r²SCAN predicts that monoclinic Pd5Te (space group C2/m, monoclinic) has a shear modulus of 36.0 GPa, a Young's modulus of 99.8 GPa, a Poisson ratio of 0.39, a density of 11.3 g/cm³, a hydrostatic bulk modulus of 146 GPa and a universal anisotropy index of 0.96.